Calculations on the (010) surface of PtNiGe2 (P21/c) (14.8 Å film) with DFT-PBEsol yield a mean nearest-neighbor separation of 2.387 Å, a slab thickness between the outermost nuclei of 13.88 Å and a shortest interatomic contact of 2.298 Å.

With DFT-PBEsol, we obtain for the (001) surface plane of MoW2Si6 (C222, No. 21) (13.2 Å film) a mean nearest-neighbor separation of 2.497 Å, a slab thickness between the outermost nuclei of 11.10 Å and a shortest interatomic contact of 2.430 Å.

With DFT-PBE, we obtain for the (010) surface plane of TaAlN2O (Cc, No. 9) (6.1 Å film) a mean nearest-neighbor separation of 1.796 Å, a slab thickness between the outermost nuclei of 4.633 Å and a shortest interatomic contact of 1.735 Å.

Calculations on the (110) surface of tetragonal zircon BiVO4 (I41/amd) (10.5 Å film) with DFT-PBE yield a mean nearest-neighbor separation of 1.821 Å, a slab thickness between the outermost nuclei of 9.803 Å and a shortest interatomic contact of 1.673 Å.

With DFT-r2SCAN, we obtain for the (0001) surface of hexagonal WSi2 (P6222) (8.8 Å film) a mean nearest-neighbor separation of 2.487 Å, a slab thickness between the outermost nuclei of 6.733 Å and a shortest interatomic contact of 2.428 Å.

Calculations on a sheet of InSbTe3 (R3m) (3 layers) with PBE+D3(BJ) yield a mean nearest-neighbor separation of 2.981 Å, a thickness excluding van der Waals radii of 26.72 Å and a mean interlayer d-spacing of 9.806 Å.

Calculations on the (110) surface plane of half-Heusler SnAuY (9.4 Å film) with DFT-r2SCAN yield a mean nearest-neighbor separation of 2.842 Å, a slab thickness between the outermost nuclei of 7.487 Å and a shortest interatomic contact of 2.774 Å.

Calculations on the (0001) surface plane of α-titanium (6.9 Å film) with DFT-PBEsol yield a mean nearest-neighbor separation of 2.759 Å, a slab thickness between the outermost nuclei of 4.386 Å and a shortest interatomic contact of 2.759 Å.

Calculations on the (010) surface plane of orthorhombic SnPd (6.0 Å film) with DFT-PBE yield a mean nearest-neighbor separation of 2.678 Å, a slab thickness between the outermost nuclei of 3.917 Å and a shortest interatomic contact of 2.664 Å.

With DFT-PBE, we obtain for the (010) surface plane of NiCoF4 (Cmmm, No. 65) (10.0 Å film) a mean nearest-neighbor separation of 2.010 Å, a slab thickness between the outermost nuclei of 9.233 Å and a shortest interatomic contact of 1.975 Å.

Calculations on the (010) surface of monoclinic ZrO2 (P21/c) (7.9 Å film) with DFT-PBE yield a mean nearest-neighbor separation of 2.028 Å, a slab thickness between the outermost nuclei of 6.836 Å and a shortest interatomic contact of 1.933 Å.

Calculations on the (11-20) surface plane of GaInNAs (P3m1, No. 156) (7.4 Å film) with DFT-PBE yield a mean nearest-neighbor separation of 2.171 Å, a slab thickness between the outermost nuclei of 6.943 Å and a shortest interatomic contact of 1.924 Å.

Calculations on the (110) surface of RuNi (P4/mmm) (5.5 Å film) with DFT-PBE yield a mean nearest-neighbor separation of 2.538 Å, a slab thickness between the outermost nuclei of 3.560 Å and a shortest interatomic contact of 2.528 Å.

With DFT-PBEsol, we obtain for a (11-20) film of MgZnSe2 (about 8 Å thick, with Te for the outermost Se) a mean nearest-neighbor separation of 2.462 Å, a thickness excluding van der Waals radii of 7.283 Å and a substituent–host nearest-neighbor distance in the film of 2.552 Å.

Calculations on the (110) surface plane of Ta2HfC3 (I4/mmm, No. 139) (4.5 Å film) with DFT-PBEsol yield a mean nearest-neighbor separation of 2.174 Å, a slab thickness between the outermost nuclei of 2.321 Å and a shortest interatomic contact of 2.140 Å.

With DFT-PBEsol, we obtain for the (100) surface of TaAs2 (C2/m) (8.1 Å film) a mean nearest-neighbor separation of 2.606 Å, a slab thickness between the outermost nuclei of 6.616 Å and a shortest interatomic contact of 2.551 Å.